Calculated properties

According to TASK, near-interface oxygen vacancy in a-ZrO2/a-Al2O3 (1.9 Å into the amorphous Al2O3 from interface 1) (remark: one site in one model; includes a wider rearrangement of the stack; a lower structure may be missing; the same calculation in HSE06 missed its lab check) has a transition level above valence band of amorphous ZrO2 (+2/0) of 4.03 eV.

At the TASK level, V_O–H complex near the a-ZrO2/a-SiO2 interface (1.2 Å into the amorphous ZrO2 from interface 1) (remark: one site in one model; a metastable level in HSE06; the passivant doesn't stay bonded at the defect; includes a wider rearrangement of the stack; an unsure charge correction; its depth differs with its charge; the same calculation in HSE06 missed its lab check) shows a transition level above valence band of amorphous ZrO2 (+3/+2) of 4.30 eV.